amorphous Al2O3 between Mo(110) electrodes with 6.2 more O per nm², added Y atom (bonded to 5 O at 2.12 to 2.39 Å and 1 Mo at 3.46 Å; 2.4 Å into the amorphous Al2O3 from the electrode's outer plane) at Y on Al's site (2.4 Å into the amorphous Al2O3 from the electrode's outer plane) in a stack by r2SCAN (remark: one small model of the interface; the stack has a lower, rebuilt form) → Bader charge of Y (ground state) 2.13 e, gain of electrons on the atom with a core hole (in the bands within about 1 eV of the Fermi level) 0.32
TaB2 [P6/mmm], Y migration by the vacancy mechanism, on Ta's site, paired with a vacancy of Ta by r2SCAN → Bader charge of Y (at the transition state) 1.54 e, magnetic moment of Y (at the transition state) 0 μB, relaxation volume (at the transition state) 10.6 Å³, shortest Y-B distance (at the transition state) 2.46 Å, shortest Y-Ta distance (at the transition state) 3.07 Å
ordered Hf₀.₅Zr₀.₅O₂ [Pc], yttrium-fluorine pair (YZr–FO), polar orthorhombic phase, Hf and Zr in alternate (001) planes, charge 0, on the O site with 2 Zr at 2.04 to 2.16 Å and 1 Hf at 2.13 Å, atom: Y with 6 O at 2.19 to 2.34 Å and 1 F at 2.20 Å, part of the defect by r2SCAN → Bader charge of Y (ground state) 2.25 e
TiSi2 [Fddd], Y migration by the vacancy mechanism, on Ti's site, paired with a vacancy of Ti, axes a < b < c by r2SCAN → Bader charge of Y (in the lowest state) 1.38 e, magnetic moment of Y (in the lowest state) 0 μB, relaxation volume (in the lowest state) 12.6 Å³, shortest Y-Si distance (in the lowest state) 2.68 Å, shortest Y-Ti distance (in the lowest state) 3.17 Å